Simulation summary

CoPt8 [I4/mmm] by r²SCAN → transverse wave speed cT in a polycrystalline solid 2.074 km s⁻¹, Debye temperature from elastic constants 281.9 K
Zr4Si4Te2SeS [I4mm] by GGA-PBEsol → transverse wave speed cT in a polycrystalline solid 3.342 km s⁻¹, Debye temperature from elastic constants 409.7 K